First-principles data

The H_i–Zr_La complex in hexagonal lanthanum oxide in P-3m1 (charge +1, spin 1/2, about C1 symmetry, nucleus: Zr with 5 O at 2.05 to 2.22 Å and 1 H at 2.42 Å, part of the defect, 2.42 Å from the atom with the most spin) was studied in DFT-HSE06 (remark: hardly checked against measurements for such a metal; this charge is never the stable one; much of the isotropic part may be the PAW potential's error; the isotropic part is numerically unsure by about 3 MHz; the orbital term is left out, and may be large; the isotropic part lacks core polarization), where its principal ⁹¹Zr hyperfine value (smallest in size) equals -166 MHz, its principal ⁹¹Zr hyperfine value (middle in size) equals -174 MHz and its principal ⁹¹Zr hyperfine value (largest in size) equals -229 MHz.